Mg2CdCo3O6 (space group R3) / MACE-MPA-0 (machine-learned potential) (remark: not the ground state) / elastic stiffness c44: 34.63 GPa
Ga4AsN3 (space group P-43m) / PET-OMAD-S (machine-learned potential) / polycrystalline shear modulus in the Voigt-Reuss-Hill approximation: 68.04 GPa / Young's modulus E in the Hill approximation: 174.3 GPa / elastic stiffness c11: 193.8 GPa / elastic stiffness c12: 102.1 GPa / elastic stiffness c44: 88.62 GPa
L12 Pt3Sn, biaxially strained by -1.5% in the (110) plane / DFT (PBEsol) (remark: without LO-TO splitting) / maximum zone-center phonon frequency (no LO-TO splitting): 184 1/cm
W2MoGe2Si4 (space group C2/m) / MS2 (remark: doubtful: it includes the strain energy of another functional's geometry) / formation energy from the elements: -0.2 eV/atom
SbAlP2 (space group Cm) / r²SCAN+rVV10 / cell volume per atom: 24 Å^3/atom
YBr3 (space group C2/m) / PBE+D3(BJ) / cell volume per atom: 34 Å^3/atom
GaP (space group R-3m) / DFT (PBE) / me*: 0.26 m0; vs measured: GaP (F-43m): electron mass = 0.25 m_e (n-type, cyclotron mass, B along [100], pulsed-field cyclotron resonance)
DyLaNi8B2 (space group P6/mmm) / DFT (PBE) / lattice parameter a: 5.014 Å / cell parameter along the c axis: 7.004 Å